Simulation summary

With DFT (PBEsol), we obtain for the (100) facet of Sr₂Pt₂Cd (space group Immm) (film thickness 9.1 Å) a mean nearest-neighbor separation of 2.789 Å, a distance between the top and bottom atomic planes of the slab of 7.072 Å and a minimum distance between any two atoms of 2.594 Å.
Calculations on the (001) surface of SnS2 (space group Fd-3m) (10.3 Å film) with DFT (PBEsol) yield a mean nearest-neighbor separation of 2.522 Å, a distance between the top and bottom atomic planes of the slab of 8.251 Å and a minimum distance between any two atoms of 2.464 Å.